Simulation summary

## F5 Rb1 Sn2 (Imm2), gap: G0W0, wavelength: 240, thickness: 500
an independent-particle absorption spectrum (r2SCAN+rVV10, shifted to G0W0's gap) results
remark: on G0W0's gap
linear absorption coefficient at a wavelength of 240 nm: 0.00 per μm
maximum theoretical power conversion efficiency (PCE) of a solar absorber layer 500 nm thick: 0.0 %
reciprocal dispersive power: 33.2